Cd2 Se1 Te2 Zn1 [Imm2] | WC (remark: doubtful: it includes the strain energy of another functional's geometry) | E$_f$ -0.4 eV per atom
Bi1 In3 Se1 Te5 [Cm] | PBE+D3(BJ) | average volume per atom 30 Å³/atom
Al1 In1 O5 Zn2 [P6$_3$/mmc] | r²SCAN (remark: without LO-TO splitting) | maximum zone-center phonon frequency (no LO-TO splitting) 744 cm^-1
ordered Sn$_{0.5}$Ge$_{0.5}$O$_2$ [Cmmm], +0.75% shear deformation between [010] and [001] | rigid-ion Morse (force field) | lowest zone-center optical phonon frequency (negative if imaginary) 165.9 cm^-1
Hg4SSeTe2 [P3m1], +0.8% uniaxial strain along [0001] | Stillinger-Weber (force field) | average volume per atom 30 Å³/atom
Cu1 Mg3 O4 [Pm$\bar{3}$m], lattice parameters set to Mg$_3$CdO$_4$ values | HSE06 | calculated E$_{gap}$ 0.0 eV
double perovskite Ba2FeMoO6, uniaxial strain ∥ [111]: -0.75% | PET-OMat-S (machine-learned potential) | strain energy 0.408 meV/atom | uniaxial stress (tension positive) -1.241 GPa
vacancy-ordered double perovskite Cs$_2$TeCl$_6$, (001) plane strained biaxially by +2%, remaining dimensions unchanged | GGA-PBEsol | lowest zone-center optical phonon frequency (negative if imaginary) 33.84 cm^-1 | average high-frequency dielectric constant 3.267 | directionally averaged long-wavelength refractive index 1.808 | birefringence Δn (n$_e$ − n$_o$) 0.000